Simulation summary

CHGNet 0.3.0 (machine-learned potential) predicts that Mg₃Cd (space group Pm3̄m, No. 221) (+1.6% uniaxial strain along [001]) has a strain energy per atom of 0.240 meV atom⁻¹ and a σ (uniaxial, tension positive) of 0.236 GPa.
DFT (PBE) gives rocksalt ScN (-2.25% biaxial strain in the (001) plane, other dimensions held) a strain energy per atom of 20.43 meV atom⁻¹ and a mean biaxial stress (tension positive) of -12.98 GPa.
PET-OMAD-S (machine-learned potential) gives NiSi (space group Pmmn, No. 59) (+3.6% biaxial strain in the (001) plane) a strain energy per atom of 26.10 meV atom⁻¹ and a mean biaxial stress (tension positive) of 9.745 GPa.
DFT (PBE) gives a sheet of Bi2S3 (+1.2% biaxial strain in its plane) a strain energy per atom of 2.103 meV atom⁻¹ and a mean in-plane stress (σ_xx + σ_yy)/2 (negative in compression) of 1.090 N/m.